| crystal | space group | system | theory | remark | result |
|---|---|---|---|---|---|
| Ca4Bi2Te | #122 | - | r²SCAN+rVV10 | - | average frequency weighted by the Ca partial VDOS 151 cm^-1; average frequency weighted by the Bi partial VDOS 74 cm^-1; average frequency weighted by the Te partial VDOS 84 cm^-1 |
| ZnInAsTe | #160 | - | HSE06 + SOC | - | intrinsic σ/τ at 600 K 0.0012 ×10¹⁸ per Ω m s; intrinsic σ/τ at 900 K 0.029 ×10¹⁸ per Ω m s |
| SrGe2O5 | P-1 | at 600 K | r²SCAN | - | phonon frequency at which cumulative κ_lat reaches 50% of the total 68 cm^-1; phonon frequency at which cumulative κ_lat reaches 90% of the total 319 cm^-1 |
| CdAlSbSe | #160 | at a temperature of 600 K | r²SCAN+rVV10 | - | a-axis lattice thermal conductivity 3.9 W m⁻¹ K⁻¹; κ_L,b 3.9 W m⁻¹ K⁻¹; κ_lat (c axis) 3.2 W m⁻¹ K⁻¹ |
| YTa3N6 | P21/m | holes | r²SCAN + SOC | The undoped crystal's own electrons and holes change the coefficient by 10 μV/K or more up to 10¹⁹ per cm³ at 900 K, and the second set's often at heavier doping and lower temperature too. Those values hang on the gap, and on giving electrons and holes the same relaxation time. r2SCAN usually makes a gap too narrow. HSE06 gives these bands a gap of 1.29 eV | 900 K Seebeck coefficient when doped to 1e+18 carriers per cubic centimeter 139 μV/K; 900 K Seebeck coefficient when doped to 1e+19 carriers per cubic centimeter 482 μV/K; 900 K Seebeck coefficient when doped to 1e+20 carriers per cubic centimeter 310 μV/K; 900 K Seebeck coefficient when doped to 1e+21 carriers per cubic centimeter 137 μV/K |
| SrTaO3 | Pnma | - | r²SCAN | - | percentage change in lattice constant a for a volume change of 1% 0.37; percent change in lattice parameter b per 1% change in volume 0.28; percentage change in lattice constant c for a volume change of 1% 0.35 |
| Cs4CaNi3F12 | #166 | - | r²SCAN+U | - | shortest Ni–F bond length 2.01 Å; shortest Ca–F bond length 2.27 Å; shortest Cs–F bond length 3.05 Å |
| Ni2(O3)(SO4) | Pmn21 | - | r²SCAN+U and HSE06 | - | highest polar LO phonon frequency 1224 cm^-1 |
| yttrium pentaphosphate (YP5O14) | #15 | - | r²SCAN | - | phonon cutoff frequency 1404 cm^-1; arithmetic mean of the phonon frequencies 545 cm^-1; Debye temperature from the mean lattice vibrational frequency 1045 K; maximum phonon gap 146 cm^-1; ZPVE 101.3 meV per atom; specific heat capacity at constant volume c_V (T = 298 K) 0.655 J/(g K) |
| CaTi2SnO6 | #38 | at a temperature of 300 K | r²SCAN | - | median v_g of heat-carrying phonons along the κ_max direction 2.5 km/s; median lifetime of phonons carrying heat along the best-conducting direction 5.6 ps |
| half-Heusler titanium cobalt antimonide | - | - | r²SCAN | - | most intense Raman peak 261 cm^-1; area percentage of the strongest Raman peak 72; Raman efficiency of the strongest peak 7100 ×10⁻⁹ per cm per sr; combined scattering efficiency of all Raman-active modes 9800 ×10⁻⁹ per cm per sr; average high-frequency dielectric constant ε_∞ 18.44 |
| CuSnSeF | #129 | holes in the valence band | HSE06 + SOC | - | 600 K Seebeck coefficient when doped to 1e+18 carriers per cubic centimeter 695 μV/K; 600 K Seebeck coefficient when doped to 1e+19 carriers per cubic centimeter 496 μV/K; 600 K Seebeck coefficient when doped to 1e+20 carriers per cubic centimeter 300 μV/K; 600 K Seebeck coefficient when doped to 1e+21 carriers per cubic centimeter 119 μV/K |
| MgCuAs | #129 | - | r²SCAN + SOC | The undoped crystal's own electrons and holes change the coefficient by 10 μV/K or more up to 10¹⁹ per cm³ at 300 K, up to 10²⁰ at 600 K and up to 10²⁰ at 900 K, and the second set's often at heavier doping and lower temperature too. Those values hang on the gap, and on giving electrons and holes the same relaxation time. r2SCAN usually makes a gap too narrow. HSE06 gives these bands a gap of 0.16 eV | σ_aa/τ at zero doping and T = 300 K 0.54 ×10¹⁸ per Ω m s; σ_aa/τ at zero doping and T = 600 K 3.6 ×10¹⁸ per Ω m s; σ_aa/τ at zero doping and T = 900 K 8.7 ×10¹⁸ per Ω m s; σ_c/τ (undoped, 300 K) 0.37 ×10¹⁸ per Ω m s; σ_c/τ (undoped, 600 K) 2.4 ×10¹⁸ per Ω m s; σ_c/τ (undoped, 900 K) 5.7 ×10¹⁸ per Ω m s |
| Ca6Si2O | Fm-3m | electrons | r²SCAN + SOC | The undoped crystal's own electrons and holes change the coefficient by 10 μV/K or more up to 10¹⁸ per cm³ at 600 K and up to 10¹⁹ at 900 K, and the second set's often at heavier doping and lower temperature too. Those values hang on the gap, and on giving electrons and holes the same relaxation time. r2SCAN usually makes a gap too narrow. HSE06 gives these bands a gap of 0.73 eV | 900 K Seebeck coefficient when doped to 1e+18 carriers per cubic centimeter -224 μV/K; 900 K Seebeck coefficient when doped to 1e+19 carriers per cubic centimeter -230 μV/K; 900 K Seebeck coefficient when doped to 1e+20 carriers per cubic centimeter -158 μV/K; 900 K Seebeck coefficient when doped to 1e+21 carriers per cubic centimeter -86 μV/K |
| Tm2Ru2O7 | #227 | at a temperature of 300 K | r²SCAN | - | phonon frequency at which cumulative κ_lat reaches 50% of the total 50 cm^-1; phonon frequency at which cumulative κ_lat reaches 90% of the total 194 cm^-1 |
| Ba3SrN2F2 | #8 | holes in the valence band | HSE06 + SOC | The holes are so heavy that they may hop rather than move in bands, which the calculation assumes | peak τ-scaled power factor σS²/τ at 300 K 13 ×10¹⁰ W/(m K² s); peak τ-scaled power factor σS²/τ at 600 K 15 ×10¹⁰ W/(m K² s); peak τ-scaled power factor σS²/τ at 900 K 14 ×10¹⁰ W/(m K² s) |
| CuBe2GaTe4 | #121 | - | r²SCAN | signs depend on the cell's orientation | second harmonic generation (SHG) coefficient d14 37.6 pm/V |
| Ag2Mn3S6 | #12 | at a temperature of 300 K | r²SCAN | metallic, and in good metals electrons carry most of the heat; the lattice part leaves out scattering by electrons, so may be too high | lattice thermal conductivity 1.1 W m⁻¹ K⁻¹; lattice thermal conductivity κ_l in the absence of isotopic disorder 1.1 W m⁻¹ K⁻¹; lattice thermal conductivity κ_L for 100 nm grains 1.0 W m⁻¹ K⁻¹; lattice contribution to the thermal diffusivity 0.53 mm²/s; volumetric heat capacity at constant volume 2.04 MJ/(m³ K); heat-capacity-weighted anharmonic linewidth-to-frequency ratio in percent 6.7 |
| ZnSb2 | #14 | - | HSE06 + SOC | - | Seebeck coefficient S of the undoped material in its most conductive direction at 600 K 107 μV/K; Seebeck coefficient S of the undoped material in its most conductive direction at 900 K 58 μV/K; zero-doping Seebeck coefficient at 600 K in the second most conductive principal direction 103 μV/K; zero-doping Seebeck coefficient at 900 K in the second most conductive principal direction 131 μV/K; Seebeck coefficient α without doping (third most conductive axis, T = 600 K) -594 μV/K; Seebeck coefficient α without doping (third most conductive axis, T = 900 K) -328 μV/K |
| RbY(SeO3)Cl2 | #2 | - | r²SCAN | - | frequency of the most intense IR-active phonon 670 cm^-1; intensity of the strongest infrared line 975 km/mol; sum of infrared (IR) band intensities 3391 km/mol; highest polar LO phonon frequency 861 cm^-1 |
| MgInAlS4 | #82 | - | r²SCAN | - | powder SHG coefficient 7.66 pm/V; maximum SHG coefficient d for parallel pump and harmonic polarizations 10.5 pm/V; Miller's delta 0.184 pm/V |
| iodyl fluoride (IO2F) | #19 | - | r²SCAN+rVV10 | - | mean on-site interatomic force constant (IFC) for I 559 N/m; mean on-site interatomic force constant (IFC) for O 213 N/m; mean on-site interatomic force constant (IFC) for F 123 N/m |
| Cs6Cr2O7 | #14 | - | r²SCAN+U | without LO-TO splitting | highest-frequency Γ mode without LO–TO splitting 786 cm^-1 |
| bcc iron | #229 | - | r²SCAN | - | square root of the per-axis mean-square displacement (MSD) of Fe at 298 K 0.071 Å |